r2SCAN gives a single Ca interstitial in borosilicate glass containing four B per 15 Si atoms (charge state +1, averaged over the lowest-energy site in each cell) (remark: this method missed its lab check; the glass is a bond-switching model; charge or spin leaves the guest in some cells) a d_min(Ca–X), X = any neighbouring atom of 2.32 angstrom. r2SCAN predicts that Ca substituting for Ga at an a-type threading edge dislocation (TED) in GaN (space group P63mc) (Burgers vector 1/3⟨11-20⟩, line along [0001], glide plane (1-100), core structure: 8 ring, one defect per 10.4 Å of line) has a dNN(Ca) at the dislocation core, q = -1 of 2.33 angstrom, a Löwdin charge on Ca at the dislocation core in charge state -1 of 1.80 e, a separation between the most favourable binding site and the centre of the dislocation core in charge state -1 of 2.4 angstrom and an excess Voronoi volume of its most stable site in the clean dislocation core, for charge state -1 of 10.4 %.